Calculated properties

When CsRbPtCl₆ (space group F4̄3m, No. 216) (at 4.5 GPa) is calculated with HSE06@PBE, the calculated band-gap energy is 2.93 eV. We ran PET-OMAD-S+D3(BJ) (machine-learned potential) on MgZnSnSe₄ (space group Ama2, No. 40) and found that its modulus of rigidity (Hill average) is 18.02 GPa, its E_VRH is 46.10 GPa, its ω_max(Γ) of the simulation cell is 320.0 cm-1, its relative energy E_rel (reference: I4̄ ordering) is 3.475 meV/atom, its Poisson's ratio from the Hill-averaged bulk and shear moduli is 0.279 and its longitudinal wave speed cL in a polycrystal is 3.429 km/s.